With rev-vdW-DF2, we obtain for the reaction vtms* → Si(CH3)3* + CH2CH* on Al/Cu-terminated η2-CuAl(001) (axes b < c < a) (vtms: vinyltrimethylsilane, SiC5H12) (remark: not checked against measurements) a reaction energy with each species adsorbed separately of 0.68 eV.

With DD-r2SCAN, we obtain for a Si-on-C antisite defect complexed with a Mg dopant on a Si site in 4H-SiC (space group P6$_3$mc, No. 186) (hexagonal (h) Si site and quasicubic (k) C site, spin moment 2 μB (q = +2) and 1 μB (q = +1), metastable at q = +2) (remark: it has rearranged away from the named sites; one charge is never the lowest (negative U)) a configuration-coordinate difference ΔQ between the q = +2 and q = +1 equilibrium geometries of 2.39 amu^½ Å and a largest atomic displacement between the +2 and +1 charge states of 0.33 angstrom.

Calculations on a PKA on the F sublattice of aluminum fluoride AlF$_3$ (α-AlF$_3$ (PKA with 2 bonded Al), 176 atoms, 0 K, recoil ~3° off [10$\bar{1}$0], angle to closest bond 49°, closest approach of the path 0.3 Å to the F atom 5.0 Å ahead) with r2SCAN molecular dynamics (remark: not checked against measurements; from the kinematics of one head-on collision with a free atom) yield a threshold Xe ion energy for any lasting displacement damage of 64.3 eV and a minimum incident electron energy to transfer the threshold displacement energy (any surviving defect) of 205 keV.

Calculations on a Rh dopant on a Ti site in rutile (TiO$_2$) (charge 0, spin 1/2, about C2h symmetry, nucleus: O with 1 Rh at 1.95 Å and 2 Ti at 1.98 to 1.99 Å, 1.95 Å from the atom with the most spin, mean of 2 alike) with HSE06 yield an oxygen-17 hyperfine interaction tensor eigenvalue closest to zero of 9.18 MHz, a ¹⁷O A-tensor eigenvalue of intermediate magnitude of 10.5 MHz, an oxygen-17 hyperfine interaction tensor eigenvalue farthest from zero of -39.5 MHz and a core spin-polarisation contribution to A$_{iso}$(¹⁷O) of 13.1 MHz.

Calculations on the reaction Zr(N(CH3)2)3(Cp)* → Zr(N(CH3)2)2(Cp)* + N(CH3)2* on Al-terminated D023-ZrAl3(110) with RPBE//rev-vdW-DF2 yield an E$_{TS}$ − E(gas-phase reactant) of 0.95 eV.

Calculations on acetylacetone (enol) adsorbed on GaN(10-10), with one OH on each top Ga and one H on each top N (undissociated, 1.01 molecules/nm²) with ωB97M-V//r2SCAN+rVV10 (remark: not checked against measurements) yield an E$_{ads}$ (negative for stable adsorption) of -0.78 eV.

With optB88-vdW//rev-vdW-DF2, we obtain for the splitting of adsorbed SiHF$_2$ into adsorbed SiF$_2$ and one hydrogen adatom on the silicon-terminated (210) face of HfSi (axis lengths b < c < a) (remark: the same calculation in rev-vdW-DF2 missed its lab check) an E$_a$ from the adsorbed reactant of 0.37 eV.

Calculations on an O atom (bonded to 2 Ga and 1 Zn; 3.52 Å from the defect) at an O vacancy (charge +2; the missing O was bonded to 3 Ga; nearest metals Ga at 2.7 Å, Ga at 2.7 Å, Ga at 3.3 Å, Zn at 3.3 Å and Ga at 3.3 Å) in amorphous oxide of Ga and Zn in the atomic ratio 2:1 with LAK on r2SCAN geometries (remark: such values missed their lab check; a learned potential made the glass) yield a C_Q (e²qQ/h) of ¹⁷O of 4.66 MHz.

Calculations on an O atom (bonded to 2 In and 1 Ga; 2.60 Å from the defect) at an O vacancy holding two H (charge +2; as one H on metal and a hydroxyl; the missing O was bonded to 3 In and 1 Zn; nearest metals In at 2.0 Å, Zn at 2.3 Å, In at 2.4 Å, In at 2.8 Å and Zn at 2.8 Å) in amorphous In-Ga-Zn-O (In:Ga:Zn = 2:1:3) with HSE06 on r2SCAN geometries (remark: such values missed their lab check; a learned potential made the glass) yield a C_Q (e²qQ/h) of ¹⁷O of 4.61 MHz.

Calculations on Ir(CH$_2$CHCH$_2$)(CO) adsorbed on the Ir (100) facet with rev-vdW-DF2 yield a d$_{min}$(Ir_ads-Ir_surf) of 2.62 angstrom, a shortest C-Ir distance (adsorbate C, surface Ir) of 2.13 angstrom, a r$_{max}$(Ir–C), adsorbate-internal bonds of 2.46 angstrom, an internal Ir-H bond length of the adsorbate of 1.92 angstrom, an internal C-H bond length of the adsorbate of 1.18 angstrom and a maximum C-C bond length within the adsorbate of 1.50 angstrom.

With optB86b-vdW on r2SCAN geometries, we obtain for Co migration by the vacancy mechanism in RhSi (space group Pnma) (on Si's site, paired with a vacancy of Si, axes b < a < c) (remark: not checked against measurements; activation energies built on it missed their lab check) an energy barrier for migration parallel to [010] of 0.55 eV, an upper bound on the migration barrier for three-dimensional diffusion of 1.64 eV and an E$_{saddle}$,max (solute hops) − E$_{min}$ (solute–vacancy pair) of 0.26 eV.

Calculations on a vanadium dopant on a Hf site in hafnon (HfSiO$_4$) (charge -1, spin 1, about Cs symmetry, nucleus: Hf with 8 O at 2.10 to 2.29 Å, 3.52 Å from the atom with the most spin) with HSE06 yield an atomic spin population (Voronoi partitioning) of 0.002 electrons and an integrated d spin density inside the atomic PAW sphere of 0.002 electrons.

Calculations on the reaction Si-H* + AlMe3 → Si-AlMe2* + CH4 (ligand exchange on a hydrogen-ended surface) on Si(110) slab whose topmost Si atoms each carry one H (periodic cell with a 1.25 nm² cross section) with transition-state theory on HSE06-D3(BJ)//r2SCAN+rVV10 with a ωB97M-V cluster correction (remark: not checked against measurements) yield a log_10 r for barrier crossing from the gas phase (r in s⁻¹ per unoccupied site, p = 1 Torr, T = 100 °C) of -13.1, a log_10 r for barrier crossing from the gas phase (r in s⁻¹ per unoccupied site, p = 1 Torr, T = 200 °C) of -10.3, a log_10 r for barrier crossing from the gas phase (r in s⁻¹ per unoccupied site, p = 1 Torr, T = 300 °C) of -8.5, a log_10 r for barrier crossing from the gas phase (r in s⁻¹ per unoccupied site, p = 1 Torr, T = 400 °C) of -7.1, a log10 of the first-order rate constant in s⁻¹ for barrier crossing from the adsorbed state at 100 °C of -6.4 and a log10 of the first-order rate constant in s⁻¹ for barrier crossing from the adsorbed state at 200 °C of -2.3.

With r2SCAN, we obtain for a Si dopant on a B site complexed with a Si dopant on a B site in h-BN (using measured cell parameters, net charge 0) a q$_{Bader}$(B) averaged over 2 atoms 3.7 Å from the defect center of 2.21 e, a Bader charge on a single N atom at 3.7 Å from the defect centre of -2.20 e, a Bader charge on a single N atom at 3.9 Å from the defect centre of -2.20 e and a Bader charge on a single B atom at 4.0 Å from the defect centre of 2.21 e.

With optB86b-vdW on r2SCAN geometries, we obtain for Na hopping between interstitial positions in hafnium carbide HfC (space group Fm$\bar{3}$m, No. 225) (remark: not checked against measurements) a barrier to long-range 3D migration of 1.18 eV and a dissolution energy of Na at the rate-limiting saddle point (reference: bulk sodium) of 9.96 eV.

Calculations on an O atom (neighbours Ga at 2.02 Å (which has 5 O), Ga at 2.02 Å (5 O), In at 2.11 Å (5 O), In at 2.36 Å (6 O); 3.03 Å from the defect) at an O vacancy (charge 0; the missing O was bonded to 2 In and 2 Ga; nearest metals In at 1.8 Å, Ga at 1.8 Å, In at 2.1 Å, Ga at 2.3 Å and Ga at 3.7 Å) in amorphous oxide of In and Ga in the atomic ratio 2:1 with r2SCAN (remark: such values missed their lab check; a learned potential made the glass) yield a C_Q (e²qQ/h) of ¹⁷O of -2.30 MHz and an asymmetry parameter η of the electric field gradient tensor of 0.54.

With r2SCAN+rVV10, we obtain for the band of the antisymmetric Hf-O stretch of O bonded to three Hf (the highest in wavenumber of 3 such; one mode per cell) at the reacting site before the step O-H* + (O)2HfCl2* → (O)3HfCl* + HCl (earlier: HfCl4 binds at O-H and loses Cl as HCl, then the grafted group loses Cl as HCl to another O-H; one surface proton had also moved) on hydroxylated m-HfO$_2$(001) with 7.6 bridging OH/nm² (lateral cell size 1.1 nm²) an average interatomic distance in the bonds that stretch of 1.992 angstrom, an interatomic force constant along the bond axis, from the Cartesian Hessian of 14.3 eV/Å² and an assigned motion's contribution to the vibrational band of 61 %.

With r2SCAN+rVV10//rev-vdW-DF2, we obtain for SiH$_2$Cl adsorbed at Ni/Si-terminated NiSi(111) with 1.9 nm⁻² of pre-adsorbed Me-amd (1.54 nm² cell, Me-amd: N,N'-dimethylacetamidinate) (remark: the same calculation in rev-vdW-DF2 missed its lab check on clean surfaces; the layer rearranges into a higher form than its reference, and a lower one may exist; the search may have missed a lower arrangement of the layer) an energy of formation from SiH$_4$(g), HCl(g) and H$_2$(g) of -1.73 eV.

With r2SCAN, we obtain for an O atom (bonded to 3 In and 1 Zn; 3.77 Å from the defect) at an O vacancy with two H 4.1 and 4.2 Å away (charge 0; as two H on metals; the missing O was bonded to 4 In; the metals nearest to the vacant site are In at 2.3 Å, In at 2.6 Å, In at 2.6 Å, In at 2.8 Å and Zn at 3.0 Å) in amorphous In-Zn oxide (In:Zn = 1:2) (remark: not checked against measurements; a learned potential made the glass; with the core hole its sign may differ) an initial-state ΔBE(O 1s) vs. the O mean in the defect-free film of -0.03 eV and an O 1s binding energy shift in the initial-state approximation, relative to the same atom without the defect of -0.05 eV.

Calculations on a random distribution of Ti on the Al sublattice of Ru-Al compound RuAl (space group Pm$\bar{3}$m, No. 221) (6% of Al sites, equivalent to 2.8 per 100 total lattice sites) with PBEsol yield a r.m.s. atomic displacement √⟨u²⟩ relative to the lattice sites of 0.01 angstrom and a largest principal strain against the equal-volume perfect lattice in any cell, good to 2 points of 0.1 %.

With RPBE ΔSCF on r2SCAN+rVV10 geometries, we obtain for an N atom (bonded to 2 C and Mo, and to Ru of the surface; one of 2 alike) of intact adsorbed Mo(NtBu)2(NMe2)2 on Ru(0001), with a quarter layer of O in hcp hollows (2×2) (coverage 0.57 per nm²) (remark: not checked against measurements) a core-level N 1s binding-energy shift (relative to N bonded to 2 C and Mo in gaseous Mo(NtBu)2(NMe2)2, after adding the adsorbate-free surface's work function) of 0.06 eV.

Calculations on Rh(Me-amd)(CO)2 adsorbed on Rh(111) precovered with 10.2 Si per nm² (1.57 nm² cell, Me-amd: N,N'-dimethylacetamidinate) with RPBE//rev-vdW-DF2 (remark: the same calculation in rev-vdW-DF2 missed its lab check on clean surfaces; the surface itself rearranges; a ligand is bound by another atom than usual; it binds differently on the clean surface) yield an E$_{ads}$ − E$_{ads}$(clean surface), positive if weaker of -0.80 eV.

With DD-PBE0 on HSE06 geometries, we obtain for a Pd dopant on a Sn site in tetragonal rutile SnO$_2$ (charge +1, spin 1/2, about C2v symmetry, nucleus: Sn with 6 O at 2.05 to 2.10 Å, 5.49 Å from the atom with the most spin, mean of 2 alike) an atomic spin population (Voronoi partitioning) of -0.001 electrons.

Calculations on an ordered monolayer of the phosphonic acid C6H7O3P (R-PO(OH)2 → RPO3H* + ½ H2, R = phenyl) on bare Ni(111) surface (Γ = 3.85 molecules nm⁻², 2/cell) with optB88-vdW on rev-vdW-DF2 geometries (remark: this kind of calculation missed its lab check; such changes were mostly too negative; noisy by about 0.05 eV) yield a WF shift vs. uncoated substrate of -1.81 eV.

Calculations on a Ga atom (with a share of the trapped electrons; neighbours O at 1.83, 1.86 and 1.94 Å; nearest metal Ga at 2.39 Å; 1.69 Å from the defect) at an O vacancy (charge 0; the missing O was bonded to 2 Ga and 1 Zn; nearest metals Ga at 1.7 Å, Ga at 1.7 Å, Zn at 2.8 Å, Ga at 3.2 Å and Ga at 3.3 Å) in amorphous In-Ga-Zn-O (In:Ga:Zn = 1:3:2) with LAK ΔSCF on r2SCAN geometries (remark: not checked against measurements; a learned potential made the glass) yield a Ga 2p binding energy relative to the average for gallium in the defect-free film of -0.32 eV.

Calculations on the aqueous cleavage of the Si-O bond of Si(OH)-O at a bridgehead of the cage Si(OSiH2O)3SiH (a cluster model of SiO2) by water (helped by H3PO4) (extra explicit waters: 3, etchant: 1 M, mechanism: associative) with ωB97M-V/SMD//B3LYP-D4 (remark: this method missed its lab check) yield an in vacuo electronic energy contribution to the free energy of activation at 25 °C of -36.6 kJ/mol, a contribution of implicit solvation to the free energy of activation at 25 °C of 52.3 kJ/mol, a ZPE correction to the activation free energy at 25 °C of 3.7 kJ/mol, a ΔH‡_thermal (25 °C, excl. ZPE) of -6.0 kJ/mol and an entropic contribution (−TΔS‡) to the Gibbs free energy of activation at 25 °C of 74.7 kJ/mol.

With r2SCAN+rVV10//rev-vdW-DF2, we obtain for the reaction Mo(acac)3* + O* → Mo(CH3C(O)CC(CH3)O)(acac)2* + OH* on Mo(110) precovered with 6.8 O per nm² (1.75 nm² cell, acac: acetylacetonate) (remark: the same calculation in rev-vdW-DF2 missed its lab check on clean surfaces' barriers; close to its periodic image, so may depend on the cell's size) an energy barrier measured from the isolated adsorbed reactants of 2.30 eV.

With PBE0-D3(BJ)/SMD//B3LYP-D4, we obtain for the SiF$_3$-NHSiH$_3$ + H2O reaction in aqueous solution (Si–N cleavage, silicon nitride cluster model) (in neat water with 4 additional explicit waters, associative route) (remark: this method missed its lab check; rough, as its top isn't a saddle; ωB97M-V's Si-N barriers are far below those from measured etch rates) an effective activation Gibbs energy at 25 °C (maximum rise above the lowest preceding minimum, reactants included) of 27.1 kJ/mol and a log10 k (Eyring, per bond, k in s⁻¹, 25 °C, pure water) of 8.0.

Calculations on gaseous GaH2Cl (name: chlorodihydridogallium) with binary-encounter-Bethe (BEB) theory on G0W0 levels//ωB97X-D3(BJ) (remark: this method missed its lab check) yield a maximum of the total ionization cross section σ$_{ion}$(E) for electron collisions of 7.29 Å².

With HSE06, we obtain for a F dopant on an O site complexed with a F dopant on an O site in sinoite (Si$_2$N$_2$O) (charge -1, spin 1/2, about Cs symmetry, nucleus: F with 2 Si at 1.89 to 1.92 Å, part of the defect, 1.89 Å from the atom with the most spin) (remark: this charge is never the stable one) an atomic spin population (Voronoi partitioning) of 0.091 electrons, a l = 0 projected spin population in the atom's PAW sphere of 0.004 electrons and a p contribution to the site's PAW-sphere spin magnetisation of 0.065 electrons.

Calculations on a surface Al atom (bonded to 9 Al, and to Ga of the adsorbate; level with the adsorbate-free surface's top heavy atom; one of 3 alike) beside the adsorbed product of the step GaMe3 → GaMe2* + Me* on clean Al(111) surface (coverage = 0.91/nm2) with RPBE ΔSCF on r2SCAN+rVV10 geometries (remark: its lab check passed, but had no case like this; the product may have lower forms) yield an E$_B$(Al 2p3/2) (E$_F$ = 0, calibrated to one experimental line) of 72.64 eV and a binding energy offset of the aluminum 2p3/2 photoemission peak from the substrate's own peak of 0.00 eV.

Calculations on Cl on As's site in zinc-blende GaAs (space group F-43m) (net spin 1 μB at charge +1 and 0 μB at charge 0) with HISS (remark: one charge is never the lowest (negative U)) yield a configuration-coordinate difference ΔQ between the q = +1 and q = 0 equilibrium geometries of 13.38 amu^½ Å and a largest atomic displacement between the +1 and 0 charge states of 0.92 angstrom.